Simulation summary

compound; space group; method; remark; result
Sr16Ni15FeO48; Cm; r2SCAN+U; the magnetic order is undecided; "largest atomic moment 1.82 μB; magnetisation 0.02 T; lead of parallel spins over the best other order 0.0 meV per magnetic atom"
CeCo9Si4; No. 140; r2SCAN meta-GGA; the magnetic order is undecided; "largest atomic moment 1.71 μB; magnetisation 0.75 T; size of the spin polarisation at Fermi level 52 %; lead of parallel spins over the best other order 2 meV per magnetic atom"